Computed values

formula, theory, remark, 298 K reaction enthalpy [kJ/mol]
gas-phase abstraction W((CH3)3CN)2(N(CH3)2)2 + OH → W((CH3)3CN)2(CH3NCH2)(N(CH3)2) + H2O, r2SCAN-D4//ωB97X-D3(BJ), the same calculation in ωB97M-V missed its lab check on transition metals' reaction enthalpies, -123.2
homogeneous gas reaction WOCl₄ + GeH₃ → WOCl₃ + GeH₃Cl (abstraction route), CCSD(T)//ωB97X-D3(BJ), the same calculation in ωB97M-V missed its lab check on transition metals' reaction enthalpies; strong spin-orbit coupling is left out, -123.0